Computed values

shorted thin-film capacitor of wurtzite-structured AlN(0001) with Ti-terminated TiN(111) as top and bottom electrodes, 8 cation planes thick, rock-salt TiN strained to fit the film, abrupt single-domain model, with 1/3 N added for each outermost cation at its top interface, polarized away from the top interface
functional: r2SCAN+rVV10
remark: not checked against measurements
out-of-plane electric field in the film (negative if it opposes the polarization): -2.7 MV/cm

amorphous InGaZnO₄ with a low mass density of 5.24 g cm⁻³, O atom (neighbours Ga at 1.81 Å (which has 4 O), In at 2.06 Å (5 O), In at 2.11 Å (6 O); 2.13 Å from the defect) at an O vacancy (charge +2; the missing O was bonded to 1 In, 1 Ga and 1 Zn; nearest metals Ga at 2.4 Å, In at 2.5 Å, Zn at 2.6 Å, Ga at 2.8 Å and Zn at 3.3 Å)
functional: HSE06 ΔSCF on r2SCAN geometries
remark: not checked against measurements; a learned potential made the glass; without the cell's charged background, about 0.2 eV higher per unit of positive charge
core-level O 1s binding-energy shift (relative to its element's mean in the defect-free film): 0.68 eV

H-terminated Si(100)-(2×1) with one H per dimer atom, reaction Si-H* + Mn(EtCp)2 → Si-Mn(EtCp)* + EtCpH (ligand exchange on a hydrogen-ended surface), A = 1.18 nm² per surface cell
functional: HSE06-D3(BJ)//r2SCAN+rVV10
remark: not checked against measurements; the gas's spin state is unsure; the path was followed in a higher electronic state
reaction energy (from the separated reactants to the adsorbed products, before desorption): -0.53 eV

interstitial H atom beneath the Cu(111) surface, 2.0 H atoms/nm², lowest-energy site 2.15–4.3 Å below the surface
functional: r2SCAN+rVV10 on rescaled rev-vdW-DF2 geometries
absorption energy (H taken from gaseous ½ H2, negative if exothermic): 0.45 eV

NH₂NH adsorbed on Ru(101̄5) already carrying 8.9 O adatoms per square nanometre, in-plane cell area 1.35 nm²
functional: rev-vdW-DF2
remark: the layer rearranges into a higher form than its reference, and a lower one may exist; the search may have missed a lower arrangement of the layer
net Bader charge on the adsorbate: -0.10 e
work function change on adsorption: -0.45 eV
highest harmonic wavenumber of the adsorbate: 3306 cm-1

m-Hf₀.₅Zr₀.₅O₂ (001) slab in vacuum (P21/c, 6 cation layers), Hf and Zr in alternate planes, 2×1 cell, bare, doped with 1 Ti for Hf per 53 Å² cell, dopants in the second cation layer at the face with the lower vacuum level before doping
functional: r2SCAN+rVV10
remark: not checked against measurements
mean effective coordination number of Ti: 4.9
mean bond length of Ti: 1.938 Å
mean Bader charge of Ti: 2.33 e
mean change in the bond vectors far from the dopants: 0.01 Å

Cl replacing Si at the NiSi₂(111)/α-quartz SiO₂(0001) coincidence interface (Si-terminated NiSi₂, O-terminated SiO₂), A = 0.88 nm² per solute, coincidence lattice of 7:4 surface meshes, azimuthal rotation 19.1°, SiO₂ strained by 2.4% and 2.4%
functional: GGA-PBEsol
remark: not checked against measurements; an idealized interface, with no sites tried inside the SiO2; the partner has distorted; the solute relaxes over 1 Å off that site
segregation energy from a substitutional site in bulk NiSi2 (negative if bound) (most stable site): -2.75 eV

c-In₂O₃, N-H pair (N_O–Hᵢ), total magnetic moment 1 μB for q = +3 and 0 μB for q = +2, metastable configuration at q = +3
functional: HISS
remark: it has rearranged away from the named sites; one charge is never the lowest (negative U); the pair isn't bound at some charges; this method missed its lab check
transition level above valence band (+3/+2): 1.09 eV
transition level below conduction band (+3/+2): 2.46 eV

amorphous Ga-Zn oxide (Ga:Zn = 1:1), Ga atom (bonded to 4 O; 3.09 Å from the defect) at an O vacancy (charge +2; the missing O was bonded to 2 Ga and 1 Zn; nearest metals Zn at 2.1 Å, Ga at 2.1 Å, Ga at 2.5 Å, Ga at 3.1 Å and Ga at 3.7 Å)
functional: r²SCAN
remark: such values missed their lab check; a learned potential made the glass; includes a lasting rearrangement of the glass; the sign means little, as η is near 1
quadrupole coupling C_Q of ⁷¹Ga: 16.4 MHz
field-gradient asymmetry η: 0.94

gas-phase dissociation Se(tBu)2 → Se(tBu) + tBu
functional: CCSD(T)//ωB97X-D3(BJ)
remark: not checked against measurements
bond dissociation energy at 0 K: 2.45 eV

gas-phase dissociation CoCp(CO)(NMe3) → CoCp(NMe3) + CO
functional: PBE0-D3(BJ)//ωB97X-D3(BJ)
remark: not checked against measurements; a ground state's spin is unsure
bond dissociation energy at 0 K: 1.33 eV

amorphous In-Ga-Zn oxide (In:Ga:Zn = 1:1:2), O atom (bonded to 1 In, 1 Ga and 2 Zn; 3.49 Å from the defect) at an O vacancy with one H 3.4 Å away (charge -1; as H on metal; the missing O was bonded to 1 Ga and 3 Zn; the metals nearest to the vacant site are Zn at 1.5 Å, Ga at 1.6 Å, Zn at 2.8 Å, Zn at 3.3 Å and Zn at 3.4 Å)
functional: r²SCAN
remark: not checked against measurements; a learned potential made the glass; metals trap two of the electrons, and in HSE06 such forms are almost never as stable as charge +1; without the cell's charged background, about 0.2 eV higher per unit of positive charge; with the core hole its sign may differ
initial-state O 1s binding-energy shift (relative to its element's mean in the defect-free film): 0.41 eV
initial-state O 1s binding-energy shift (relative to the same atom without the defect): -0.07 eV